Calculated properties

Calculations on the reaction C6H6N* + H* → aniline at a full inhibitor layer of aniline (bound by aniline + NH2* → C6H6N* + NH3; 3.8 per nm²) on aminated m-HfO₂(001) (3.8 μ-NH₂ and 3.8 μ-OH per nm²) (cell footprint 1.06 nm²) with r2SCAN+rVV10 (remark: this method missed its lab check on layers' densities and losses; the slab has a lower form) yield an activation barrier of 0.87 eV, a ΔE_rxn (adsorbed products) of 0.03 eV, a reaction energy with products at infinite separation of 1.73 eV and a by-product desorption energy of 1.70 eV.